Simulation summary

| formula | system | functional | remark | out-of-plane dielectric constant between fields of ±1 MV/cm | field-induced polarization perpendicular to the film at 1 MV/cm, for the stiffer field polarity [μC/cm2] | dielectric energy storage density under 1 MV/cm perpendicular to the film for the stiffer field sign [J/cm³] |
|---|---|---|---|---|---|---|
| perovskite modification of BaTiO3 | (110) film at +2% biaxial strain, space group Cm, pseudocubic axes a ≤ b, single domain at 0 K and fixed strain | r²SCAN+rVV10 with PBEsol's Born charges and ε∞ | this method missed its lab check; the cell is polar, so this may be a frozen ferroelectric's response | 41.6 | 3.60 | 1.79 |